{"compound": "Nb1 Re1 S2 Se2", "space_group": "P3m1", "method": "PBE+D3(BJ)", "density of states within about 0.2 eV of the Fermi level [states/eV per atom]": 0.724, "spin polarisation near the Fermi level [%]": 12.02, "largest spin moment on one atom [μB]": 0.310}
{"compound": "ordered PtGe0.25Si0.75", "space_group": "Pm", "method": "WC", "density of states within about 0.2 eV of the Fermi level [states/eV per atom]": 0.230}
{"compound": "rock-salt NbN", "method": "MS2", "density of states within about 0.2 eV of the Fermi level [states/eV per atom]": 0.475, "mean Fermi velocity [10⁵ m/s]": 8.451}
{"compound": "Ni1 Pd2 Pt1 Si4", "space_group": "Pm", "system": "+1% equibiaxial strain in (010)", "method": "DFT-PBEsol", "density of states within about 0.2 eV of the Fermi level [states/eV per atom]": 0.281, "energy relative to the unstrained cell [meV/atom]": 1.811, "mean in-plane stress, positive in tension [GPa]": 1.965}
{"compound": "Al2 Cu1 Ni1", "space_group": "P2/m", "system": "-1% equibiaxial strain in (001)", "method": "DFT-PBEsol", "density of states within about 0.2 eV of the Fermi level [states/eV per atom]": 0.353, "mean Fermi velocity [10⁵ m/s]": 6.817, "energy relative to the unstrained cell [meV/atom]": 2.542, "mean in-plane stress, positive in tension [GPa]": -3.191}
{"compound": "Ge1 Nb1 Si2 Ti2", "space_group": "P2/m", "system": "+3% equibiaxial strain in (001)", "method": "rSCAN", "density of states within about 0.2 eV of the Fermi level [states/eV per atom]": 0.465}
{"compound": "Cu1 Mn1 Rh1 Sn1", "space_group": "F-43m", "system": "pressurized to 15 GPa", "method": "DFT-PBE", "density of states within about 0.2 eV of the Fermi level [states/eV per atom]": 0.531, "mean Fermi velocity [10⁵ m/s]": 4.775, "spin polarisation near the Fermi level [%]": -19.83, "largest spin moment on one atom [μB]": 3.247}
{"compound": "Cd1 Sm2 Y1 Zn4", "space_group": "R-3m", "system": "uniaxial strain ε = -1% along [0001]", "method": "DFT (LDA)", "density of states within about 0.2 eV of the Fermi level [states/eV per atom]": 2.423, "spin polarisation near the Fermi level [%]": 76.57, "largest spin moment on one atom [μB]": 5.447, "energy relative to the unstrained cell [meV/atom]": 0.689, "uniaxial stress, positive in tension [GPa]": -1.101}
{"compound": "Al1 Ge1 Pd2", "space_group": "C222", "system": "at the lattice parameters of Pd2GeSi", "method": "BLYP", "density of states within about 0.2 eV of the Fermi level [states/eV per atom]": 0.462, "mean Fermi velocity [10⁵ m/s]": 5.755}
{"compound": "C3 Nb2 Ta1", "space_group": "Immm", "system": "+1% equibiaxial strain in (001)", "method": "PW91", "density of states within about 0.2 eV of the Fermi level [states/eV per atom]": 0.348, "energy relative to the unstrained cell [meV/atom]": 4.415, "mean in-plane stress, positive in tension [GPa]": 6.123}
{"compound": "Al1 Fe1 O6 Sb2", "space_group": "C2/m", "method": "LAK", "density of states within about 0.2 eV of the Fermi level [states/eV per atom]": 0.259, "spin polarisation near the Fermi level [%]": -57.85}
{"compound": "Ni1 Pt1 Si4 Ti2", "space_group": "Pm", "system": "-0.8% equibiaxial strain in (001)", "method": "PW91", "density of states within about 0.2 eV of the Fermi level [states/eV per atom]": 0.388}
{"compound": "Ge2 Ni1 Pt2", "space_group": "Amm2", "method": "DFT-PBE", "density of states within about 0.2 eV of the Fermi level [states/eV per atom]": 0.432}
{"compound": "Cu1 Ga1 S2", "space_group": "P3m1", "system": "-2% equibiaxial strain in (0001)", "method": "DFT-PBE", "density of states within about 0.2 eV of the Fermi level [states/eV per atom]": 0.090}
{"compound": "NbSi2CGe2", "space_group": "P3m1", "method": "DFT-PBE", "remark": "doubtful", "density of states within about 0.2 eV of the Fermi level [states/eV per atom]": 0.380}
{"compound": "Nb1 O6 Pb2 Zr1", "space_group": "P4mm", "method": "DFT-PBEsol", "density of states within about 0.2 eV of the Fermi level [states/eV per atom]": 0.282, "energy relative to the P4/mmm structure [meV/atom]": -8.51}
{"compound": "HfTaCSi", "space_group": "R3m", "method": "LAK", "density of states within about 0.2 eV of the Fermi level [states/eV per atom]": 0.626, "mean Fermi velocity [10⁵ m/s]": 4.210}
{"compound": "H6 Zn1 Zr1", "space_group": "R-3m", "method": "DFT-PBEsol", "remark": "doubtful", "density of states within about 0.2 eV of the Fermi level [states/eV per atom]": 0.085}
{"compound": "Nb6PtPd", "space_group": "P4/mmm", "system": "on the lattice of W6PtPd", "method": "DFT-PBEsol", "density of states within about 0.2 eV of the Fermi level [states/eV per atom]": 1.172}
{"compound": "Al2 Ni1", "space_group": "P-3m1", "system": "+1.5% equibiaxial strain in (0001)", "method": "MS2", "density of states within about 0.2 eV of the Fermi level [states/eV per atom]": 0.408, "energy relative to the unstrained cell [meV/atom]": 4.827, "mean in-plane stress, positive in tension [GPa]": 3.632}
{"compound": "C1 Ge1 Si2", "space_group": "P3m1", "system": "ε = -3.6% along [0001], all other strain components zero", "method": "DFT (r2SCAN)", "density of states within about 0.2 eV of the Fermi level [states/eV per atom]": 0.166, "mean Fermi velocity [10⁵ m/s]": 4.396, "energy relative to the unstrained cell [meV/atom]": 21.53, "uniaxial stress, positive in tension [GPa]": -13.03}
{"compound": "ordered In0.2Ga0.8As0.4Sb0.6", "space_group": "R3m", "system": "+3% equibiaxial strain in (0001), other strain components zero", "method": "PBE+D3", "density of states within about 0.2 eV of the Fermi level [states/eV per atom]": 0.037}
{"compound": "As1 Bi1 Ni1 Rh1", "space_group": "P3m1", "method": "AM05", "density of states within about 0.2 eV of the Fermi level [states/eV per atom]": 0.684, "mean Fermi velocity [10⁵ m/s]": 4.992}
{"compound": "Co2 Ge2 Ir1 Pd1", "space_group": "P-6m2", "method": "DFT (LDA)", "density of states within about 0.2 eV of the Fermi level [states/eV per atom]": 1.050, "spin polarisation near the Fermi level [%]": -40.10, "largest spin moment on one atom [μB]": 0.853}
{"compound": "Co1 Ni4 Pd5", "space_group": "P-6m2", "system": "at the lattice parameters of CoNi4Cu5", "method": "LDA (VWN)", "density of states within about 0.2 eV of the Fermi level [states/eV per atom]": 1.416, "spin polarisation near the Fermi level [%]": -65.62, "largest spin moment on one atom [μB]": 1.776}
{"compound": "SbB3N4", "space_group": "P-6m2", "system": "on the lattice of AlB3N4", "method": "DFT (LDA)", "density of states within about 0.2 eV of the Fermi level [states/eV per atom]": 0.204}
{"compound": "Co1 Cu1 Zr2", "space_group": "Pm", "method": "TPSS", "density of states within about 0.2 eV of the Fermi level [states/eV per atom]": 0.923, "mean Fermi velocity [10⁵ m/s]": 2.243}
{"compound": "Ir1 Pt1 Ta1 W1", "space_group": "Pmm2", "method": "DFT-PBEsol", "density of states within about 0.2 eV of the Fermi level [states/eV per atom]": 0.655, "mean Fermi velocity [10⁵ m/s]": 4.279}
{"compound": "Mo1 Re1 Te4", "space_group": "Cm", "method": "DFT-PBE", "density of states within about 0.2 eV of the Fermi level [states/eV per atom]": 0.434}
{"compound": "TiCu", "space_group": "P63/mmc", "method": "DFT-PBE", "density of states within about 0.2 eV of the Fermi level [states/eV per atom]": 1.506, "mean Fermi velocity [10⁵ m/s]": 1.587, "spin polarisation near the Fermi level [%]": -41.40, "elastic constant C11 [GPa]": 108.8, "elastic constant C12 [GPa]": 113.0, "elastic constant C13 [GPa]": 83.64}
{"compound": "VWN2", "space_group": "Amm2", "system": "-1.5% uniaxial strain along [001]", "method": "DFT-PBE", "density of states within about 0.2 eV of the Fermi level [states/eV per atom]": 0.474}
{"compound": "HfTiGe2Si2", "space_group": "F222", "system": "+1.6% biaxial strain in the (010) plane, other dimensions held", "method": "DFT-PBEsol", "density of states within about 0.2 eV of the Fermi level [states/eV per atom]": 0.356, "energy relative to the unstrained cell [meV/atom]": 9.635, "mean in-plane stress, positive in tension [GPa]": 5.758}